{"compound": "low-density a-InGaZnO4 (ρ = 4.75 g/cm³)", "system": "O atom (neighbours Ga at 1.82 Å (which has 4 O), In at 2.12 Å (5 O), In at 2.14 Å (3 O); 3.41 Å from the defect) at an O vacancy holding one H (charge 0; as H on metal; the missing O was bonded to 2 In and 1 Ga; nearest metals Ga at 1.8 Å, In at 2.3 Å, Zn at 2.9 Å, In at 3.0 Å and Ga at 3.1 Å)", "method": "LAK on r²SCAN geometries", "remark": "not checked against measurements; a learned potential made the glass; this form is never the stable one in HSE06", "A_iso(¹⁷O) [MHz]": -95.0, "oxygen-17 principal hyperfine parameter A of smallest magnitude [MHz]": -85.0, "intermediate-magnitude principal value of the ¹⁷O hyperfine tensor [MHz]": -85.0, "¹⁷O HFC tensor principal value of greatest magnitude [MHz]": -116}
{"compound": "amorphous Ga-Zn oxide (Ga:Zn = 5:1)", "system": "O atom (neighbours Ga at 1.84 Å (which has 3 O), Ga at 1.87 Å (4 O), Ga at 1.94 Å (5 O); 2.93 Å from the defect) at an O vacancy with one H 2.5 Å away (charge 0; as H on metal; the missing O was bonded to 2 Ga and 1 Zn; the metals nearest to the vacant site are Ga at 1.7 Å, Ga at 1.8 Å, Zn at 2.4 Å, Ga at 2.9 Å and Ga at 3.1 Å)", "method": "DFT (r2SCAN)", "remark": "not checked against measurements; a learned potential made the glass; this form is never the stable one in HSE06", "A_iso(¹⁷O) [MHz]": -39.6, "oxygen-17 principal hyperfine parameter A of smallest magnitude [MHz]": -27.8, "intermediate-magnitude principal value of the ¹⁷O hyperfine tensor [MHz]": -28.0, "¹⁷O HFC tensor principal value of greatest magnitude [MHz]": -62.8}
{"compound": "a-InGaO (In:Ga = 1:2)", "system": "O atom (neighbours In at 2.06 Å (which has 6 O), In at 2.10 Å (5 O), In at 2.31 Å (6 O); 3.85 Å from the defect) at an O vacancy holding one H (charge 0; as H on metal; the missing O was bonded to 1 In and 2 Ga; nearest metals Ga at 1.8 Å, Ga at 1.9 Å, In at 2.5 Å, In at 3.3 Å and Ga at 3.4 Å)", "method": "LAK on r²SCAN geometries", "remark": "not checked against measurements; a learned potential made the glass; this form is never the stable one in HSE06", "A_iso(¹⁷O) [MHz]": -45.0, "oxygen-17 principal hyperfine parameter A of smallest magnitude [MHz]": -34.6, "intermediate-magnitude principal value of the ¹⁷O hyperfine tensor [MHz]": -34.8, "¹⁷O HFC tensor principal value of greatest magnitude [MHz]": -65.7}
{"compound": "amorphous 3:1:1 indium-gallium-zinc oxide", "system": "O atom (neighbours Ga at 1.91 Å (which has 3 O), Zn at 1.95 Å (4 O), In at 2.16 Å (6 O); 2.86 Å from the defect) at an O vacancy with one H 2.2 Å away (charge 0; as H on metal; the missing O was bonded to 2 In and 1 Ga; the metals nearest to the vacant site are In at 1.7 Å, Ga at 1.9 Å, In at 2.9 Å, Zn at 3.2 Å and In at 3.4 Å)", "method": "HSE06 on r²SCAN geometries", "remark": "not checked against measurements; a learned potential made the glass; it may ionize in a larger cell; this form is never the stable one in HSE06", "A_iso(¹⁷O) [MHz]": -100, "oxygen-17 principal hyperfine parameter A of smallest magnitude [MHz]": -84.0, "intermediate-magnitude principal value of the ¹⁷O hyperfine tensor [MHz]": -85.0, "¹⁷O HFC tensor principal value of greatest magnitude [MHz]": -131}
{"compound": "amorphous 1:3:2 indium-gallium-zinc oxide", "system": "O atom (neighbours Ga at 1.86 Å (which has 3 O), In at 2.08 Å (4 O), In at 2.15 Å (5 O); 2.6 Å from the defect) at an O vacancy holding one H (charge 0; as H on metal; the missing O was bonded to 1 In and 2 Ga; nearest metals Ga at 1.7 Å, In at 2.2 Å, Ga at 2.8 Å, Ga at 2.8 Å and Ga at 3.3 Å)", "method": "LAK on r²SCAN geometries", "remark": "not checked against measurements; a learned potential made the glass; this form is never the stable one in HSE06", "A_iso(¹⁷O) [MHz]": -52.8, "oxygen-17 principal hyperfine parameter A of smallest magnitude [MHz]": -39.8, "intermediate-magnitude principal value of the ¹⁷O hyperfine tensor [MHz]": -40.0, "¹⁷O HFC tensor principal value of greatest magnitude [MHz]": -78.7}
{"compound": "amorphous 4:2:3 indium-gallium-zinc oxide", "system": "O atom (neighbours Ga at 1.90 Å (which has 4 O), Zn at 1.95 Å (4 O), In at 2.13 Å (4 O); 2.39 Å from the defect) at an O vacancy with one H 3.1 Å away (charge 0; as H on metal; the missing O was bonded to 1 In, 1 Ga and 2 Zn; the metals nearest to the vacant site are Zn at 1.9 Å, In at 2.2 Å, In at 2.4 Å, Ga at 2.7 Å and Ga at 3.4 Å)", "method": "HSE06 on r²SCAN geometries", "remark": "not checked against measurements; a learned potential made the glass; it may ionize in a larger cell; this form is never the stable one in HSE06", "A_iso(¹⁷O) [MHz]": -44.2, "oxygen-17 principal hyperfine parameter A of smallest magnitude [MHz]": -35.4, "intermediate-magnitude principal value of the ¹⁷O hyperfine tensor [MHz]": -35.7, "¹⁷O HFC tensor principal value of greatest magnitude [MHz]": -61.6}
{"compound": "amorphous In-Zn oxide (In:Zn = 2:1)", "system": "O atom (neighbours In at 2.13 Å (which has 6 O), In at 2.18 Å (5 O), In at 2.19 Å (6 O), In at 2.23 Å (4 O); 2.61 Å from the defect) at an O vacancy with one H 3.1 Å away (charge 0; as H on metal; the missing O was bonded to 3 In and 1 Zn; the metals nearest to the vacant site are In at 1.8 Å, In at 2.2 Å, In at 2.2 Å, In at 3.4 Å and In at 3.5 Å)", "method": "HSE06 on r²SCAN geometries", "remark": "not checked against measurements; a learned potential made the glass; the structure isn't a minimum in HSE06; this form is never the stable one in HSE06", "A_iso(¹⁷O) [MHz]": -23.3, "oxygen-17 principal hyperfine parameter A of smallest magnitude [MHz]": -14.2, "intermediate-magnitude principal value of the ¹⁷O hyperfine tensor [MHz]": -14.6, "¹⁷O HFC tensor principal value of greatest magnitude [MHz]": -41.0}
{"compound": "amorphous Ga-Zn oxide (Ga:Zn = 1:1)", "system": "O atom (neighbours Ga at 1.89 Å (which has 3 O), Zn at 1.92 Å (4 O), Zn at 2.05 Å (4 O), Ga at 2.29 Å (5 O); 2.84 Å from the defect) at an O vacancy holding one H (charge 0; as H on metal; the missing O was bonded to 3 Ga; nearest metals Ga at 1.9 Å, Ga at 2.0 Å, Ga at 2.4 Å, Zn at 2.9 Å and Zn at 3.4 Å)", "method": "LAK on r²SCAN geometries", "remark": "not checked against measurements; a learned potential made the glass; it may ionize in a larger cell; this form is never the stable one in HSE06", "A_iso(¹⁷O) [MHz]": -49.9, "oxygen-17 principal hyperfine parameter A of smallest magnitude [MHz]": -42.9, "intermediate-magnitude principal value of the ¹⁷O hyperfine tensor [MHz]": -43.0, "¹⁷O HFC tensor principal value of greatest magnitude [MHz]": -63.8}
{"compound": "amorphous In-Ga-Zn oxide (In:Ga:Zn = 2:1:1)", "system": "O atom (neighbours Ga at 1.91 Å (which has 4 O), In at 2.21 Å (5 O), In at 2.22 Å (6 O), In at 2.29 Å (6 O); 3.23 Å from the defect) at an O vacancy holding one H (charge 0; as H on metal; the missing O was bonded to 2 In and 1 Ga; nearest metals In at 1.7 Å, Ga at 2.0 Å, In at 2.2 Å, Zn at 3.8 Å and In at 3.9 Å)", "method": "LAK on r²SCAN geometries", "remark": "not checked against measurements; a learned potential made the glass; it may ionize in a larger cell; this form is never the stable one in HSE06", "A_iso(¹⁷O) [MHz]": -75.0, "oxygen-17 principal hyperfine parameter A of smallest magnitude [MHz]": -62.0, "intermediate-magnitude principal value of the ¹⁷O hyperfine tensor [MHz]": -62.0, "¹⁷O HFC tensor principal value of greatest magnitude [MHz]": -101}
{"compound": "Ga2O3 in the amorphous state", "system": "O atom (neighbours Ga at 1.86 Å (which has 4 O), Ga at 1.91 Å (4 O), Ga at 2.06 Å (4 O); 5.71 Å from the defect) at an O vacancy holding one H (charge 0; as H on metal; the missing O was bonded to 3 Ga; nearest metals Ga at 1.5 Å, Ga at 2.0 Å, Ga at 3.0 Å, Ga at 3.2 Å and Ga at 3.3 Å)", "method": "HSE06 on r²SCAN geometries", "remark": "not checked against measurements; a learned potential made the glass; this form is never the stable one in HSE06", "A_iso(¹⁷O) [MHz]": -191, "oxygen-17 principal hyperfine parameter A of smallest magnitude [MHz]": -178, "intermediate-magnitude principal value of the ¹⁷O hyperfine tensor [MHz]": -179, "¹⁷O HFC tensor principal value of greatest magnitude [MHz]": -218}
{"compound": "amorphous In-Ga-Zn oxide (In:Ga:Zn = 10:1:1)", "system": "O atom (neighbours Ga at 1.90 Å (which has 4 O), Zn at 2.03 Å (5 O), In at 2.20 Å (3 O), In at 2.29 Å (5 O); 4.51 Å from the defect) at an O vacancy holding one H (charge 0; as H on metal; the missing O was bonded to 3 In and 1 Ga; nearest metals Ga at 1.8 Å, In at 2.3 Å, In at 2.5 Å, In at 2.8 Å and In at 3.5 Å)", "method": "LAK on r²SCAN geometries", "remark": "not checked against measurements; a learned potential made the glass; it may ionize in a larger cell; this form is never the stable one in HSE06", "A_iso(¹⁷O) [MHz]": -48.0, "oxygen-17 principal hyperfine parameter A of smallest magnitude [MHz]": -37.8, "intermediate-magnitude principal value of the ¹⁷O hyperfine tensor [MHz]": -38.2, "¹⁷O HFC tensor principal value of greatest magnitude [MHz]": -68.0}
{"compound": "amorphous In-Ga-Zn oxide (In:Ga:Zn = 4:1:1)", "system": "O atom (neighbours In at 2.04 Å (which has 5 O), In at 2.13 Å (5 O), In at 2.30 Å (6 O); 3.77 Å from the defect) at an O vacancy holding one H (charge 0; as H on metal; the missing O was bonded to 3 In; nearest metals Ga at 2.0 Å, In at 2.3 Å, In at 2.3 Å, In at 2.6 Å and In at 3.7 Å)", "method": "DFT (r2SCAN)", "remark": "not checked against measurements; a learned potential made the glass; the structure isn't a minimum in HSE06; it may ionize in a larger cell; this form is never the stable one in HSE06", "A_iso(¹⁷O) [MHz]": -52.7, "oxygen-17 principal hyperfine parameter A of smallest magnitude [MHz]": -38.2, "intermediate-magnitude principal value of the ¹⁷O hyperfine tensor [MHz]": -38.9, "¹⁷O HFC tensor principal value of greatest magnitude [MHz]": -81.0}
{"compound": "a-InGaO (In:Ga = 2:1)", "system": "O atom (neighbours In at 2.07 Å (which has 5 O), In at 2.15 Å (6 O), In at 2.33 Å (7 O), In at 2.38 Å (7 O); 3.71 Å from the defect) at an O vacancy holding one H (charge 0; as H on metal; the missing O was bonded to 2 In and 2 Ga; nearest metals In at 1.8 Å, Ga at 2.1 Å, In at 2.5 Å, Ga at 2.9 Å and In at 3.0 Å)", "method": "HSE06 on r²SCAN geometries", "remark": "not checked against measurements; a learned potential made the glass; it may ionize in a larger cell; this form is never the stable one in HSE06", "A_iso(¹⁷O) [MHz]": -26.0, "oxygen-17 principal hyperfine parameter A of smallest magnitude [MHz]": -17.0, "intermediate-magnitude principal value of the ¹⁷O hyperfine tensor [MHz]": -17.1, "¹⁷O HFC tensor principal value of greatest magnitude [MHz]": -44.0}
{"compound": "amorphous 2:1:2 indium-gallium-zinc oxide", "system": "O atom (neighbours Ga at 1.79 Å (which has 3 O), Zn at 1.91 Å (4 O), In at 2.15 Å (5 O); 2.91 Å from the defect) at an O vacancy with one H 3.8 Å away (charge 0; as H on metal; the missing O was bonded to 2 In and 1 Zn; the metals nearest to the vacant site are Zn at 1.6 Å, Ga at 1.8 Å, Zn at 2.2 Å, Zn at 3.1 Å and In at 3.1 Å)", "method": "HSE06 on r²SCAN geometries", "remark": "not checked against measurements; a learned potential made the glass; this form is never the stable one in HSE06", "A_iso(¹⁷O) [MHz]": -42.7, "oxygen-17 principal hyperfine parameter A of smallest magnitude [MHz]": -30.0, "intermediate-magnitude principal value of the ¹⁷O hyperfine tensor [MHz]": -30.1, "¹⁷O HFC tensor principal value of greatest magnitude [MHz]": -68.1}
{"compound": "a-GaZnO (Ga:Zn = 1:2)", "system": "O atom (neighbours Zn at 1.90 Å (which has 4 O), Zn at 1.96 Å (4 O), Zn at 1.96 Å (4 O); 5.65 Å from the defect) at an O vacancy holding one H (charge 0; as H on metal; the missing O was bonded to 2 Ga and 1 Zn; nearest metals Zn at 1.6 Å, Ga at 2.0 Å, Ga at 2.6 Å, Ga at 3.2 Å and Zn at 3.2 Å)", "method": "HSE06 on r²SCAN geometries", "remark": "not checked against measurements; a learned potential made the glass; it may ionize in a larger cell; this form is never the stable one in HSE06", "A_iso(¹⁷O) [MHz]": -47.0, "oxygen-17 principal hyperfine parameter A of smallest magnitude [MHz]": -37.3, "intermediate-magnitude principal value of the ¹⁷O hyperfine tensor [MHz]": -37.4, "¹⁷O HFC tensor principal value of greatest magnitude [MHz]": -66.4}
{"compound": "amorphous In-Ga-Zn oxide (In:Ga:Zn = 2:3:1)", "system": "O atom (neighbours Zn at 1.85 Å (which has 3 O), In at 2.06 Å (4 O), In at 2.10 Å (6 O); 3.24 Å from the defect) at an O vacancy with one H 6.0 Å away (charge 0; as H on metal; the missing O was bonded to 1 In and 2 Ga; the metals nearest to the vacant site are In at 2.0 Å, Zn at 2.2 Å, Ga at 2.5 Å, Ga at 3.0 Å and In at 3.1 Å)", "method": "DFT (r2SCAN)", "remark": "not checked against measurements; a learned potential made the glass; this form is never the stable one in HSE06", "A_iso(¹⁷O) [MHz]": -64.2, "oxygen-17 principal hyperfine parameter A of smallest magnitude [MHz]": -54.1, "intermediate-magnitude principal value of the ¹⁷O hyperfine tensor [MHz]": -54.4, "¹⁷O HFC tensor principal value of greatest magnitude [MHz]": -84.1}